Formula & Space group & Method & Remark & Excess of the least direct gap over the band gap by DD-r2SCANH [eV] \\
\hline
TiW$_2$O$_8$ & P2/c & DD-r2SCANH with spin-orbit coupling & - & 0.15 \\
NaAlSe$_2$ & I4/mcm & DD-r2SCANH with spin-orbit coupling & - & 0.18 \\
Sr$_6$YAl(BO$_3$)$_6$ & R-3 & DD-r2SCANH with spin-orbit coupling & - & 0.02 \\
barium orthoplumbate (Ba$_2$PbO$_4$) & Pbam & DD-r2SCANH with spin-orbit coupling & - & 0.26 \\
copper zinc silicon sulfide (Cu$_2$ZnSiS$_4$) & Pmn2$_1$ & DD-r2SCANH with spin-orbit coupling & - & 0.00 \\
Cd2OS & Pna21 & DD-r2SCANH with spin-orbit coupling & - & 0.00 \\
LiTbS$_2$ & R-3m & DD-r2SCANH & 4f levels left out & 1.10 \\
SrAs$_2$O$_6$ & P-31m & DD-r2SCANH with spin-orbit coupling & - & 0.26 \\
MgCd2Se3 & Imm2 & DD-r2SCANH with spin-orbit coupling & - & 0.00 \\
K2ZnTe2 & Ibam & DD-r2SCANH with spin-orbit coupling & - & 0.22 \\
K$_3$GaTe$_3$ & P2$_1$/c & DD-r2SCANH with spin-orbit coupling & - & 0.00 \\
AgCd$_2$AlS$_4$ & I-42m & DD-r2SCANH with spin-orbit coupling & - & 0.04 \\
2H-gallium phosphide & - & DD-r2SCANH with spin-orbit coupling & - & 0.01 \\
MgZnTe$_2$ & P-4m2 & DD-r2SCANH with spin-orbit coupling & - & 0.00 \\
Pb$_2$ZrS$_4$ & Pbam & DD-r2SCANH with spin-orbit coupling & - & 0.08 \\
Ba4SnS5 & I4 & DD-r2SCANH with spin-orbit coupling & - & 0.43 \\
Mg$_2$ZnO$_3$ & P-3m1 & DD-r2SCANH with spin-orbit coupling & - & 0.12 \\
Ca$_2$NbO$_4$Br & Pbcm & DD-r2SCANH with spin-orbit coupling & - & 0.00 \\
Ba$_2$HfO$_4$ & Pbam & DD-r2SCANH with spin-orbit coupling & - & 0.06 \\
CuGa2AsS2 & I-4m2 & DD-r2SCANH with spin-orbit coupling & - & 0.00 \\
B3 aluminum phosphide & - & DD-r2SCANH & - & 2.08 \\
Ca$_3$GaN$_3$ & P6$_3$/m & DD-r2SCANH with spin-orbit coupling & - & 0.27 \\
ZnGaPS & P3m1 & DD-r2SCANH with spin-orbit coupling & - & 0.00 \\
Li$_{10}$Zn$_4$O$_9$ & P4$_2$/nmc & DD-r2SCANH with spin-orbit coupling & - & 0.00 \\
NaGe$_2$N$_3$ & Cmc2$_1$ & DD-r2SCANH with spin-orbit coupling & - & 0.12 \\
lanthanum hafnate pyrochlore & - & DD-r2SCANH with spin-orbit coupling & - & 0.00 \\
barium metavanadate (BaV$_2$O$_6$) & C222 & DD-r2SCANH with spin-orbit coupling & - & 0.07 \\
cryolite-type ErK$_{3}$F$_{6}$ & P2$_{1}$/c & DD-r2SCANH & 4f levels left out & 0.10 \\
Zn$_2$VN$_3$ & Cmc2$_1$ & DD-r2SCANH with spin-orbit coupling & - & 0.17 \\
Li$_2$SnSe$_3$ & Cc & DD-r2SCANH with spin-orbit coupling & - & 0.00 \\
LaCuTeS & P2$_1$/c & DD-r2SCANH with spin-orbit coupling & - & 0.00 \\
Cd$_2$SeS & P3m1 & DD-r2SCANH with spin-orbit coupling & - & 0.00 \\